Calculated properties

With r²SCAN, we obtain for the (331) surface plane of MgPt₇ (space group #225) a surface energy of 1.9 J/m2. Calculations on the (113) surface of Ni6CuGa (space group P4/mmm) with r²SCAN yield a surface energy of 2.1 J/m2. Calculations on the (121) surface plane of Cr₄Pd (space group #87) with r2SCAN+rVV10 yield a surface energy of 2.3 J/m2. With r²SCAN, we obtain for the (111) surface of monoclinic HfO2 (space group P21/c) a surface energy of 1.5 J/m2. With r2SCAN+rVV10, we obtain for the (101̄) surface plane of Fr₂Nd₂MgCdPo₆ (space group #11) a surface energy of 0.3 J/m2. With r²SCAN, we obtain for the (21-30) surface of Hf2Mn3Si (space group P63/mmc) a surface energy of 2.2 J/m2. With r2SCAN+U, we obtain for the (111) surface plane of brannerite-type manganese metavanadate (space group #12) a surface energy of 0.7 J/m2. Calculations on the (101̄0) surface plane of ordered As₂Se₁.₅S₁.₅ (space group #157) with r2SCAN+rVV10 yield a surface energy of 0.2 J/m2. Calculations on the (001) surface plane of Ag₂HgGeTe₄ (space group #121) with r2SCAN+D4 yield a surface energy of 0.3 J/m2. With r²SCAN, we obtain for the (001) surface plane of Mn₄Pd (space group #87) a surface energy of 1.7 J/m2. With r²SCAN, we obtain for the (312̄) surface plane of Lu₃MgZrN₅ (space group #8) a surface energy of 1.3 J/m2. Calculations on the (321) surface of Ca4MgPdSi2 (space group I4/mcm) with GGA-PBEsol yield a surface energy of 0.9 J/m2. Calculations on the (110) surface plane of Ti₄MnAl₃ (space group #123) with GGA-PBEsol yield a surface energy of 2.0 J/m2. With r2SCAN+U, we obtain for the (010) surface of LiFeP2O7 (space group P-1) (remark: may be polar) a surface energy of 0.6 J/m2. Calculations on the (111̄) surface plane of arsenopyrite-type FeAsTe with r²SCAN yield a surface energy of 0.8 J/m2. Calculations on the (101̄3) surface plane of Th₂NiP₂ (space group #194) (no spin) with r²SCAN yield a surface energy of 1.5 J/m2. Calculations on the (011) surface plane of LiLu(NO₃)₄ (space group #1) with r²SCAN yield a surface energy of 0.1 J/m2. With r²SCAN, we obtain for the (111) surface plane of MnGa (space group #51) a surface energy of 1.1 J/m2. Calculations on the (110) surface of Cd2Ta2O7 (space group Fd-3m) with r²SCAN yield a surface energy of 1.6 J/m2. With r²SCAN, we obtain for the (110) surface plane of Ta₃Si (space group #86) a surface energy of 2.4 J/m2. Calculations on the (111) surface of CoBe2Si (space group Fm-3m) (no spin) with r²SCAN (remark: perhaps lowered by a distortion) yield a surface energy of 0.8 J/m2. Calculations on the (100) surface of NiPd2Zn (space group Fm-3m) with r²SCAN yield a surface energy of 1.6 J/m2. Calculations on the (312) surface plane of Mn₅PdPt₄ (space group #83) with r²SCAN yield a surface energy of 2.0 J/m2. Calculations on the (101̄4) surface plane of MgNi₃S₄ (space group #166) with r²SCAN yield a surface energy of 0.7 J/m2.